First-principles data

[HSE06 on r²SCAN geometries] amorphous indium-zinc oxide (1:2 In:Zn), Zn atom (bonded to 5 O; 3.86 Å from the defect) at interstitial H (charge -1; as a hydroxyl; nearest metals Zn at 2.2 Å, In at 2.5 Å, Zn at 2.5 Å, Zn at 2.6 Å and Zn at 2.7 Å) (remark: such values missed their lab check; a learned potential made the glass; it may ionize in a larger cell; metals trap two of the electrons, and in HSE06 such forms are almost never as stable as charge +1; includes a lasting rearrangement of the glass): nuclear quadrupole coupling constant C_Q of ⁶⁷Zn = 7.8 MHz
[HSE06 on r²SCAN geometries] amorphous multicomponent oxide with In, Ga and Zn cations in a mole ratio of 1:2:1, Zn atom (neighbours O at 1.92, 1.95 and 2.02 Å; H at 1.80 and 1.89 Å; nearest metal Ga at 3.11 Å; 1.79 Å from the defect) at an O vacancy holding two H (charge 0; as two H on metals; the missing O was bonded to 1 In, 1 Ga and 1 Zn; nearest metals Zn at 1.8 Å, Ga at 2.1 Å, In at 2.6 Å, Ga at 3.1 Å and Ga at 3.2 Å) (remark: such values missed their lab check; a learned potential made the glass): nuclear quadrupole coupling constant C_Q of ⁶⁷Zn = 11.0 MHz, EFG asymmetry parameter η = 0.51
[r2SCAN] amorphous gallium-zinc oxide (1:5 Ga:Zn), Zn atom (bonded to 4 O; 3.23 Å from the defect) at an O vacancy holding one H (charge -1; as H on metal; the missing O was bonded to 1 Ga and 2 Zn; nearest metals Ga at 1.5 Å, Zn at 1.5 Å, Zn at 1.9 Å, Zn at 3.1 Å and Zn at 3.2 Å) (remark: such values missed their lab check; a learned potential made the glass; it may ionize in a larger cell; metals trap two of the electrons, and in HSE06 such forms are almost never as stable as charge +1; the sign means little, as η is near 1): nuclear quadrupole coupling constant C_Q of ⁶⁷Zn = -23.6 MHz, EFG asymmetry parameter η = 0.92
[r2SCAN] amorphous indium-zinc oxide (2:1 In:Zn), Zn atom (bonded to 4 O; 3.58 Å from the defect) at interstitial H (charge -1; as H on metal; nearest metals In at 1.8 Å, In at 2.0 Å, Zn at 2.9 Å, Zn at 3.1 Å and In at 3.4 Å) (remark: such values missed their lab check; a learned potential made the glass; usually not the lowest form at this charge): nuclear quadrupole coupling constant C_Q of ⁶⁷Zn = 20.5 MHz, EFG asymmetry parameter η = 0.26
[HSE06 on r²SCAN geometries] amorphous gallium-zinc oxide (1:1 Ga:Zn), Zn atom (bonded to 4 O; 3.02 Å from the defect) at an O vacancy (charge 0; the missing O was bonded to 3 Ga; nearest metals Ga at 1.6 Å, Ga at 1.7 Å, Ga at 2.4 Å, Zn at 3.0 Å and Zn at 3.4 Å) (remark: such values missed their lab check; a learned potential made the glass): nuclear quadrupole coupling constant C_Q of ⁶⁷Zn = 20.1 MHz
[r2SCAN] amorphous indium-zinc oxide (1:5 In:Zn), Zn atom (bonded to 4 O; 2.35 Å from the defect) (the higher in coupling of 2 such) at interstitial H (charge -1; as a hydroxyl; nearest metals Zn at 2.3 Å, Zn at 2.3 Å, Zn at 2.6 Å, In at 2.6 Å and In at 2.6 Å) (remark: such values missed their lab check; a learned potential made the glass; metals trap two of the electrons, and in HSE06 such forms are almost never as stable as charge +1; the sign means little, as η is near 1): nuclear quadrupole coupling constant C_Q of ⁶⁷Zn = 20.1 MHz, EFG asymmetry parameter η = 0.97
[LAK on r²SCAN geometries] amorphous In-Ga-Zn oxide (In:Ga:Zn = 4:1:1), Zn atom (bonded to 5 O; 3.37 Å from the defect) at an O vacancy holding two H (charge +2; as one H on metal and a hydroxyl; the missing O was bonded to 4 In; nearest metals In at 2.1 Å, In at 2.3 Å, In at 2.5 Å, In at 2.6 Å and Ga at 3.3 Å) (remark: such values missed their lab check; a learned potential made the glass): nuclear quadrupole coupling constant C_Q of ⁶⁷Zn = -14.1 MHz
[r2SCAN] amorphous multicomponent oxide with In, Ga and Zn cations in a mole ratio of 2:1:3, Zn atom (bonded to 4 O at 1.93 to 1.99 Å), defect-free, quenched sample 4 (remark: such values missed their lab check; a learned potential made the glass): nuclear quadrupole coupling constant C_Q of ⁶⁷Zn = -9.8 MHz, EFG asymmetry parameter η = 0.88